DFT results

Formula  Space group  Method  Remark  ΔEf [eV per atom]  experiment
InGaSeTe  P-6m2  r2SCAN+D3(BJ)  -  -0.48  -
Pb2SnTi3O9  P4/mmm  r2SCAN+rVV10  doubtful: it includes the strain energy of another functional's geometry  -2.58  -
Cs2NaNbOCl5  I4mm  PBEsol  -  -1.91  -
Ta3Au2  I4/mmm  r2SCAN  -  -0.17  -
Hf3AlP  Cmcm  r2SCAN+SOC  doubtful: it includes the strain energy of another functional's geometry  -0.71  -
Al2Cu  I41/amd  r2SCAN-L  -  -0.10  Al2Cu (I4/mcm): formation enthalpy -9.75 kcal/mol (298 K)
ordered HfS1.5Te0.5  P3m1  LDA  -  -1.47  -
CsAsCl6  F-43m  HSE06  -  -0.96  -